At the r²SCAN+U level, orthorhombic U(PO4)(OH) (space group #64) shows a spacing between the uppermost valence band and the next one of like spin of 0.00 eV.
According to r²SCAN+U, CoMnAlO4 (space group P4122) has a spacing between the uppermost valence band and the next one of like spin of 0.00 eV.
At the r²SCAN+U level, triclinic NaMgMn2O4 (space group #2) shows a spacing between the uppermost valence band and the next one of like spin of 0.34 eV.
At the r2SCAN meta-GGA level, trigonal PbPdIrO6 (space group #163) shows a spacing between the uppermost valence band and the next one of like spin of 0.56 eV.
At the r²SCAN+U level, trigonal BaNiIrO6 (space group #149) shows a spacing between the uppermost valence band and the next one of like spin of 0.00 eV.
According to r2SCAN meta-GGA, GdTmAg2O4 (space group P-3m1) has a spacing between the uppermost valence band and the next one of like spin of 0.00 eV.
According to r²SCAN+U, KCuNiF6 (space group Ima2) has a spacing between the uppermost valence band and the next one of like spin of 0.16 eV.
According to r2SCAN meta-GGA, trigonal MgPtIrO6 (space group #163) has a spacing between the uppermost valence band and the next one of like spin of 0.00 eV.
At the r²SCAN+rVV10 level, PrFe(CN)6·4H2O (space group Cmcm) shows a spacing between the uppermost valence band and the next one of like spin of 0.01 eV.
At the r²SCAN+rVV10 level, monoclinic LiUCl6 (space group #5) shows a spacing between the uppermost valence band and the next one of like spin of 0.85 eV and a depth of the opposite-spin valence-band top below the VBM of 0.90 eV.
According to r2SCAN meta-GGA, monoclinic NaCu(SO4)2 (space group #12) has a spacing between the uppermost valence band and the next one of like spin of 0.11 eV.
According to r2SCAN meta-GGA, tetragonal Rb2PdF5 (space group #123) has a spacing between the uppermost valence band and the next one of like spin of 1.14 eV.